First-principles data

Compound	Case	Theory	Remark	Result
isolated GaN(0001) slab of 3 cation planes built from the P6_3mc wurtzite phase	2×2 cell, with 1 × (N³⁻ added on the positive face and N³⁻ taken off on the negative face) per 35 Å² cell	r²SCAN+rVV10	not checked against measurements	average bond length of 3-fold coordinated N at the positive polar surface 2.00 Å; mean Bader charge of 3-coordinate nitrogen at the positively polarised face -1.35 e; average bond length of 4-fold coordinated N at the positive polar surface 1.97 Å; mean Bader charge of 4-coordinate nitrogen at the positively polarised face -1.57 e
isolated AlN(0001) slab of 6 cation planes built from the P6_3mc wurtzite phase	2×2 cell, with 2 × (OH⁻ added on the positive face and H⁺ added on the negative face) per 33 Å² cell	r²SCAN+rVV10	not checked against measurements	mean M–(μ_3-N) bond distance on the face with negative bound charge 1.80 Å; avg. N Bader charge (bound to 3 cations, negative polar face) -2.31 e; average cation–NH bond length for 3-fold coordinated NH on the negative polar surface 1.89 Å; average QTAIM charge of NH with 3 cation neighbors at the surface with negative polarization charge -1.63 e